First-principles data

1. Sc4In2AlN7 (Cm), neutral indium vacancy defect (VIn) (site 2 of 2), 42-site supercell: rev-vdW-DF2 (remark: doubtful: the moment doesn't fit the electron count, so bands are partly filled on this k-mesh) M_tot per cell 1.835 μ_B, maximum local spin moment 0.259 μ_B